Ti2CrPd9 in P4/mmm by DFT-r2SCAN -> unscreened plasma frequency 2.77 eV, vF,rms 2.54 ×10⁵ m/s, product of electrical resistivity ρ and carrier mean free path λ 19.3 ×10⁻¹⁶ Ω m², plasma frequency along the direction where it is lowest 1.95 eV, maximum plasma energy ħω_p 3.11 eV, ρλ product along the best axis 15.4 ×10⁻¹⁶ Ω m²